First-principles data

According to RPBE//rev-vdW-DF2, the reaction Al(N(CH3)2)2I* → Al(N(CH3)2)I* + N(CH3)2* on Al/Cu-terminated θ-CuAl2(101) (remark: this method puts whole depositions too far uphill) has an energy change of the surface reaction, each species adsorbed on its own of -0.09 eV.
At the B3LYP-D4/C-PCM level, the third intermediate in the aqueous cleavage of the Si-O bond of Si(OSiH3)(OH)2-OH (a cluster model of SiO2) by water (3 further explicit waters, in pure water, associative path; at this point: adduct) shows a d(Si–O) for the bond to the leaving group of 1.959 Å.
At the r2SCAN+rVV10 level, a theta-Al2O3 (010) slab model (space group C2/m, 10 cation layers, no substrate) (indexed on a 11.8 × 2.9 × 5.6 Å cell, with 3 HF taken up on each face per 64 Å² cell) (remark: not checked against measurements; sensitive to the arrangement of H) shows a magnitude of the vacuum potential step across the slab of 0.00 eV and an ionisation potential shift relative to the clean slab (measured from the bulk valence band maximum, averaged over the two faces) of -0.22 eV.
According to HSE, a Cl-for-As substitution (ClAs) in AsGa (net spin 1 μB at charge +1 and 0 μB at charge 0) (remark: one charge is never the lowest (negative U); one vibration describes it poorly; such barriers missed their lab check, and real ones can be far lower) has a classical thermal barrier for electron capture from the 1D configuration-coordinate model, starting charge state +1 of 0.20 eV.